Computed values

When monoclinic AuNa4I2Cl [P2/m, no. 10] is calculated with r2SCAN+D3(BJ)-ATM+SOC, the ΔHf is -1.34 eV per atom.

When Ti2CSi MAX phase ((0001) in-plane biaxial strain of +1%) is calculated with PBEsol (remark: without LO-TO splitting), the maximum zone-center phonon frequency (no LO-TO splitting) is 637 cm^-1.

We ran PBEsol on orthorhombic BiNi6Sb [Cmmm, no. 65] (remark: without LO-TO splitting) and found that its maximum zone-center phonon frequency (no LO-TO splitting) is 252 cm^-1.

When NaAgC2 [P-6m2] is calculated with r2SCAN+D3(BJ)-ATM+SOC, the V/N is 21.3 A^3/atom.

We ran r2SCAN on trigonal SnCo2Si2 [P-3m1, no. 164] (at the lattice parameters of Co2AlSi2) and found that its average nearest-neighbor distance ⟨dNN⟩ is 2.192 Å and its average distance from the Sn site to its 6 nearest neighbors is 2.387 Å.

We ran r2SCAN on trigonal GaCu2ScO4 [P-3m1, no. 164] ((0001) in-plane biaxial strain of +2.25%) (remark: without LO-TO splitting) and found that its maximum zone-center phonon frequency (no LO-TO splitting) is 747 cm^-1.

We ran r2SCAN on rhombohedral CsClF6 [R-3m, no. 166] (uniaxially strained by -2% along [11-20]) (remark: doubtful: two programs disagree under PBEsol) and found that its unit-cell parameter a is 5.730 Å and its cell parameter along the c axis is 15.24 Å.

When cubic Al2Pd [Fm-3m, no. 225] is calculated with LDA, the calculated electronic band gap is 0.00 eV.

We ran HISS on MnZn3Te4 [P-42m] and found that its largest local magnetic moment (spin contribution) is 4.661 μB.

When tetragonal CaC2 [P4_2/mnm, no. 136] is calculated with GW (G0W0 from r2SCAN), the calculated lowest direct bandgap is 4.840 eV.

We ran GW (G0W0 from HSE06) on rhombohedral ordered Ge0.75Si0.25 [R3m, no. 160] ((0001) in-plane biaxial strain of +1%) and found that its calculated electronic band gap is 1.05 eV.

When Ti2Pt2AlSb [I-42d] is calculated with LDA (remark: doubtful), the electron effective mass m* is 0.57 m₀.

When rhombohedral Ge2ScSbSe5 [R3m, no. 160] is calculated with r2SCAN+rVV10, the stiffness matrix element C44 is 13.32 GPa and the VRH Poisson's ratio is 0.275.

We ran LAK on Tl2SBr2Cl4 [I4/mmm] and found that its ΔHf is -0.72 eV per atom.

When tetragonal SnInNi [I4/mmm, no. 139] (at the lattice parameters of NiAuSn) is calculated with r2SCAN, the average nearest-neighbor distance ⟨dNN⟩ is 2.645 Å and the average distance from the In site to its 9 nearest neighbors is 2.780 Å.

When orthorhombic Sn3O4 [Pbam, no. 55] (at the lattice parameters of Pb3O4) is calculated with AM05, the calculated electronic band gap is 0.74 eV. In the lab, unstrained Sn3O4 (phase not stated) shows an optical gap of 2.73 eV (microwave-hydrothermal flower-like microspheres).